DFT results

Compound & Case & Theory & Remark & Result \\
\hline
a free-standing (210) film of 8 cation layers cut from antipolar orthorhombic (Pbca) Hf0.5Zr0.5O2 & indexed on a 10.0 × 5.2 × 5.1 Å cell, Hf and Zr in alternate planes, bare & LDA on r2SCAN+rVV10 geometries & not checked against measurements & surface energy γ (mean of both faces) 1.78 J/m²; energy with respect to the bulk monoclinic (P21/c) phase 536.5 meV per cation; ΔE_bulk of the parent phase relative to the m-phase (P21/c) 27.2 meV per cation; magnitude of the vacuum-level step across the film 0.09 eV \\
free-standing (010) slab of polar orthorhombic (Pca21) HfO2 with 6 cation layers & polar direction c, surface excess of 2 O per 26 Å² on each side, as peroxo species & one-shot HSE06 on r2SCAN+rVV10 orbitals and geometries & not checked against measurements & surface energy γ (mean of both faces, relative to the crystal and free O2 at 0 K) 2.29 J/m²; energy with respect to the bulk monoclinic (P21/c) phase and isolated O2 at 0 K 698.0 meV per cation; ΔE_bulk of the parent phase relative to the m-phase (P21/c) 71.9 meV per cation; ΔE per O added as peroxide (from bare film + O2, ΔE < 0 favourable) 0.290 eV; ionization energy shift with respect to the bare film (referenced to the bulk band edge, average of both faces) 1.05 eV \\
a free-standing (100) film of 6 cation layers cut from antipolar orthorhombic (Pbca) ZrO2 & indexed on a 10.1 × 5.3 × 5.1 Å cell, with 1 NH3 taken up on each face per 27 Å² cell & one-shot HSE06 on r2SCAN+rVV10 orbitals and geometries & not checked against measurements & surface energy γ (mean of both faces, relative to the crystal and free NH3 at 0 K) 0.99 J/m²; energy with respect to the bulk monoclinic (P21/c) phase and isolated NH3 at 0 K 329.1 meV per cation; ΔE_bulk of the parent phase relative to the m-phase (P21/c) 54.5 meV per cation; total-energy change on adsorption per NH3 added to the pristine slab (negative if stabilizing) -1.284 eV \\